Calculated properties

PBEsol gives Cu2ZnSnS4 [I-42m] (+1.5% biaxial strain in the (110) plane) a lattice strain perpendicular to the (110) planes of -1.184 %.

PBEsol predicts that GeN₂Sn [Ima2, #46] ((001) plane strained biaxially by +1%) has a computed minimum direct energy gap of 1.444 eV.

PBE predicts that CoIn₂Sn [P3m1, #156] has a net magnetization of 0.2 μ_B/atom.

PBEsol gives CoFe₃Li₄Se₈ [R-3m, #166] a spin polarisation near the Fermi level of -64.09 % and a max. atomic spin moment ms of 0.991 Bohr magnetons.